First-principles data

B2 cesium auride was studied in HSE06@PBE, where its computed bandgap energy equals 1.14 eV. As measured, it has an optical gap of 2.6 eV (CsCl type, 298 K). Sr<sub>2</sub>SnTiO<sub>6</sub> [#123] (starting from the P4/mmm structure) was studied in GW (G0W0@PBE), where its computed bandgap energy equals 3.70 eV.